Simulation summary

At the optB88-vdW level, HfSiN2O (Cc) (remark: doubtful: it includes the strain energy of another functional's geometry) shows an E_form of -2.08 eV atom⁻¹.

At the DFT-PBEsol level, ScPb2AsS6 (Fm-3m) shows a mean atomic volume of 21.9 Å³ per atom.

According to DFT-PBE, NbMoN2 (P63/mmc) (biaxially strained by +1.5% in the (0001) plane) has a density of states N(E) averaged over approximately E_F ± 0.2 eV of 0.356 states/eV per atom, an E(ε) − E(0) of 9.926 meV/atom and a mean in-plane stress (negative in compression) of 9.748 GPa.

At the GFN1-xTB (tight binding) level, NbW3S8 (P63/mmc) shows a density of states N(E) averaged over approximately E_F ± 0.4 eV of 0.382 states/eV per atom and an energy per atom referenced to the Pmm2 atomic arrangement of 2.211 meV/atom.

At the DFT-HSE06 level, a two-dimensional structure of Sn2S3Se (uniaxial strain of +6% parallel to the shortest primitive vector, no Poisson relaxation) shows an IP of 7.19 eV.

At the DFT-PBE level, hafnium monocarbide (P-6m2) shows an E_form of -0.25 eV atom⁻¹. As measured, HfC (cubic face-centered, Fm-3m) has a formation enthalpy of -55 kcal/mol.

At the DFT-PBE level, CuFeC2O6 (R-3) (biaxially strained by -0.75% in the (0001) plane) shows a net spin moment of 0.50 μB/atom.

At the PET-OMAD-S (machine-learned potential) level, Ga8P5Bi2Sb (R3m) shows a Voigt–Reuss–Hill shear modulus of 27.82 GPa, a Hill-averaged Young's modulus of 72.42 GPa, a second-order elastic constant C11 of 98.56 GPa, a second-order elastic constant C12 of 43.16 GPa, a second-order elastic constant C13 of 36.43 GPa and a second-order elastic constant C33 of 118.1 GPa.